## TiSiP [P4/nmm, no. 129]
r2SCAN results
theoretical energy gap: 0.00 eV